{"compound": "monoclinic HfO4Sn", "space_group": "P21/m", "system": "(010) surface, 6.9 Å thin film", "method": "revPBE", "VBM depth below vacuum [eV]": 6.64}
{"compound": "monoclinic Al4As2PSb", "space_group": "Pm", "method": "GGA-PBE", "harmonic mean of the directional hole effective masses [m_0]": 0.369, "modulus of rigidity (Hill average) [GPa]": 38.04, "modulus of elasticity (Hill average) [GPa]": 95.50, "highest zone-center phonon frequency of the computed cell [cm^-1]": 389.3, "alloy formation enthalpy from the Pmm2 parent compounds Al4As3Sb and Al4P3Sb [meV atom⁻¹]": 4.646}